DFT results

We ran PBE on a neutral vacancy on the B sublattice (VB) in wurtzite boron phosphide (P-rich environment, 36 atoms per supercell) and found that its formation energy is 2.9 eV. We ran LDA on an ultrathin sheet of nickel selenide (NiSe) in P4/nmm, no. 129 (1 ML) (remark: doubtful) and found that its work function is 4.9 eV. When a (001)-oriented Ir$_2$SbAsS$_2$ surface in P2$_1$, no. 4 (17.7-Å-thick slab) is calculated with PBEsol, the theoretical band gap is 0.4 eV. When an ultrathin sheet of Hf$_3$ZrS$_2$Se$_4$Te$_2$ is calculated with HSEsol, the electron affinity is 4.8 eV. When In$_2$NSb in P$\bar{4}$m2, no. 115 is calculated with r2SCAN, the density of states within about 0.4 eV of the Fermi level is 0.420 states/eV per atom. We ran PBE+D3(BJ) on CaCdF4 in Pmmn and found that its volume is 14 Å³/atom. When a (11$\bar{2}$0)-oriented GeSi$_5$ surface in P3m1, no. 156 (slab thickness 5.9 Å, H-passivated) is calculated with PBE0@PBE, the theoretical band gap is 2.8 eV. We ran PBE on a (0001)-oriented slab of cobalt (Co) (thickness ~12 Å, Ir replacing the outermost Co atoms) and found that its net magnetic moment is 1.2 μB/atom.